Computed values

monoclinic NbVAu10 [C2/m] by r²SCAN (remark: not the ground state) -> density of states within about 0.4 eV of the Fermi level 0.538 states/eV per atom, spin polarisation near the Fermi level 3.59 %, largest spin moment on one atom 2.639 μB
orthorhombic MnSnSb2O8 [Cmmm], neutral manganese on the antimony site, cell size N_atoms = 24 by HSE06 (remark: not the ground state) -> density of states within about 0.4 eV of the Fermi level 0.027 states/eV per atom, spin polarisation near the Fermi level 100 %, net spin moment of the cell 12 μB, largest spin moment on one atom 4.098 μB
orthorhombic Nb4Co5NiAl2 [Amm2] by r²SCAN -> density of states within about 0.4 eV of the Fermi level 1.156 states/eV per atom, shear modulus (Hill average) 90.01 GPa, Young's modulus (Hill average) 237.4 GPa, Poisson's ratio (Hill average) 0.319, longitudinal speed of sound in a polycrystal 6.406 km/s, transverse speed of sound in a polycrystal 3.302 km/s
monoclinic Au7Sb3 [C2/m], bismuth replacing antimony (10-fold site), 16.7% Bi-doped by r²SCAN -> density of states within about 0.4 eV of the Fermi level 0.354 states/eV per atom
Hf2MnIr [P4/mmm] by N12 -> density of states within about 0.4 eV of the Fermi level 0.439 states/eV per atom
hexagonal Ba4PdCuZn2 [P-6m2] by PBEsol -> density of states within about 0.4 eV of the Fermi level 0.847 states/eV per atom
SrLa5In6 [Immm], neutral Sr-on-La antisite (site 2 of 3), 24-atom cell by r²SCAN -> density of states within about 0.4 eV of the Fermi level 0.641 states/eV per atom
tetragonal VW2Si6 [I4/mmm], tantalum replacing vanadium, 1 out of 4 by HSE06 -> density of states within about 0.4 eV of the Fermi level 0.188 states/eV per atom